compound, symmetry, method, remark, E_f [eV atom⁻¹]
YSiGeNbS8, I-4m2, LDA, -, -0.9
CuInSn, I4mm, PBE+D3(BJ), -, 0.1
ScPbAsBr₂, P6̄m2, rVV10, -, -0.7
ZrHf₃Si₂Ge₂, Pm, PBEsol, -, -0.8
ScGa₃Al₂As₆, P3m1, PBE, -, -0.5
TiNi4Al, F-43m, LDA, doubtful: it includes the strain energy of another functional's geometry, -0.4
WVGe₂, Pmm2, LDA, -, 0.0
Pt8In2Bi, P4/mmm, rev-vdW-DF2, doubtful: it includes the strain energy of another functional's geometry, -0.2